formula, symmetry, system, theory, remark, result
rhombohedral ordered ZnS0.25Se0.5Te0.25, "R3m, #160", "(11-20) slab, 4.0 Å slab", r2SCAN+D3(BJ), -, electron affinity 2.95 eV
trigonal ordered Ta0.25Nb0.75Se2, "P-3m1, #164", -, HSE06+D3(BJ), -, density of states within about 0.4 eV of the Fermi level 0.422 states/eV per atom; energy of mixing from TaSe2 and NbSe2 in the P-3m1 structure -1.216 meV/atom
rhombohedral Ba6Ni5O15, "R32, #155", "nickel-site cobalt (site 3 of 3), sublattice concentration 1/5", LAK, "doubtful: the moment doesn't fit the electron count, so bands are partly filled on this k-mesh", net spin moment of the cell 5.95 μB; largest spin moment on one atom 2.729 μB
ordered HfS1.75Se0.25, -, "neutral missing sulfur atom (site 4 of 7) in a sheet, 36 atoms/cell", r²SCAN, -, computed widest gap near the Fermi level 1.487 eV; computed gap between filled and empty levels 0.000 eV